DFT results

compound  symmetry  functional  CIELAB lightness L*  CIE a*  b*  CIE 1976 a,b chroma
monoclinic Au$_2$Nb$_3$Ta$_4$  C2/m  r2SCAN  81  1  4  4
tetragonal CuPt$_2$Ti$_2$  P4/mbm  r2SCAN  79  -2  7  7